Ge2MoSiO6, isolated sheet
functional: PBEsol
mean NN distance: 1.865 angstrom
z_max − z_min of the atomic positions: 3.998 angstrom
lattice constant a: 4.939 angstrom
average bond length from Mo to its 6 closest atoms: 2.005 angstrom
average bond length from Si to its 6 closest atoms: 1.810 angstrom

TiPt3, (111) film, about 9 Å thick, with Ir for the outermost Pt
functional: PBEsol
mean NN distance: 2.616 angstrom
z_max − z_min of the atomic positions: 6.602 angstrom
distance from a substituent to the closest unsubstituted atom of the slab: 2.532 angstrom